Simulation summary

O3-lithium chromite (T/K = 600) was studied in r²SCAN+U, where its median phonon group velocity (heat-carrying modes, minimum-κ direction) equals 2.5 km s⁻¹ and its median phonon scattering time for heat-carrying modes in the direction of poorest heat conduction equals 1.2 ps.